DFT results

crystal, theory, remark, log10 of the forward rate constant in s⁻¹ at 200 °C, log10 of the forward rate constant in s⁻¹ at 300 °C, log10 of the forward rate constant in s⁻¹ at 400 °C, "log10 of the site-normalized backward rate constant in s⁻¹ at unit coverages, 300 °C", log10 of the fraction of gas-phase collisions with the surface that lead to reaction at 300 °C
reaction CoCp(CO)2* → Co(cyclo[CCHCHCHCH])(CO)2* + H* on Co/Si-terminated CoSi(100), harmonic transition-state theory on rev-vdW-DF2, this method missed its lab check on barriers, 12.7, 12.7, 12.7, 10.1, 0.0